crystal	space group	functional	remark	top zone-centre optical mode [cm^-1]
Ti₂AuAg	I4/mmm	MACE-MPA-0 (machine-learned potential)	without LO-TO splitting	220
Al₇P₄As₃	R3m	GFN1-xTB (tight binding)	without LO-TO splitting	431
TiWAl10	P312	PBEsol	without LO-TO splitting	387
Cs₂SrCdSb₂	P4̄m2	PBEsol	without LO-TO splitting	162